Calculated properties

| Crystal | Case | Theory | Remark | Activation energy from the adsorbed reactant [eV] | Transition-state energy relative to the gas-phase reactant [eV] |
|---|---|---|---|---|---|
| reaction HI* → H* + I* on Si-terminated MnP-type RhSi(011) (axes b < a < c) precovered with 8.8 I per nm² | cell cross-section 1.58 nm^2 | optB88-vdW//rev-vdW-DF2 | the same calculation in rev-vdW-DF2 missed its lab check on clean surfaces' barriers; the barrier may be too high, as the path starts above the reactants' lowest state; the barrier may be too low, as DFT didn't follow the whole path | 1.08 | 0.70 |